First-principles data

Q: What does PET-OMat-S (machine-learned potential) give for rhombohedral Li2TaSbS6 (space group R3) (2/2 SL)?
A: The formation energy from the elements is -0.66 eV atom⁻¹.

Q: What does r2SCAN give for TaNb5C3N3 (space group P31m) (1 + 1 superlattice)?
A: The formation energy from the elements is -1.00 eV atom⁻¹.

Task: estimate the PBE result for trigonal MnNiSTe (space group P3m1) (remark: doubtful).
Answer: formation energy from the elements -0.22 eV atom⁻¹

Task: estimate the PBE+D3(BJ) result for a 2D sheet of Zn2PBr.
Answer: formation energy from the elements -0.35 eV atom⁻¹

Q: What does LDA give for monoclinic VSnSe2S2 (space group P2/m) (2/2 SL) (remark: doubtful: it includes the strain energy of another functional's geometry)?
A: The formation energy from the elements is -0.55 eV atom⁻¹.

Task: estimate the r2SCAN+rVV10 result for trigonal GeSiCSn (space group P3m1) (remark: doubtful: it includes the strain energy of another functional's geometry).
Answer: formation energy from the elements 0.35 eV atom⁻¹

Q: What does PBEsol give for hexagonal Ti4GaSn (space group P-6m2) (1/1 SL)?
A: The formation energy from the elements is -0.41 eV atom⁻¹.

Q: What does r2SCAN give for orthorhombic K2PtS2 (space group Immm) (remark: doubtful: it includes the strain energy of another functional's geometry)?
A: The formation energy from the elements is -1.11 eV atom⁻¹.

Task: estimate the PBE result for orthorhombic NbWMo (space group Fmm2) (remark: doubtful: it includes the strain energy of another functional's geometry).
Answer: formation energy from the elements -0.04 eV atom⁻¹

Task: estimate the r2SCAN result for hexagonal BaPtAs (space group P6_3/mmc) (remark: doubtful: it includes the strain energy of another functional's geometry).
Answer: formation energy from the elements -1.11 eV atom⁻¹

Task: estimate the PET-OMat-S+D3(BJ) (machine-learned potential) result for hexagonal CsVBr3 (space group P6_3/mmc) (remark: not the ground state).
Answer: formation energy from the elements -1.48 eV atom⁻¹

Q: What does MS2 give for monoclinic Hf2Zr2CN3 (space group C2/m) (2/2 SL) (remark: doubtful: it includes the strain energy of another functional's geometry)?
A: The formation energy from the elements is -1.69 eV atom⁻¹.